TiMn₂ (P6₃/mmc), +3% strain along the [11̄00] axis, no transverse cell relaxation
functional: PET-OMAD-S (machine-learned potential)
strain energy: 8.823 meV atom⁻¹
uniaxial stress (tension positive): 7.548 GPa

ordered Ge₀.₄Si₀.₆ (R3̄m), +4.5% (112̄0) biaxial strain
functional: Tersoff (force field)
strain energy: 45.85 meV atom⁻¹
average of the two in-plane principal stresses (tension taken as positive): 7.251 GPa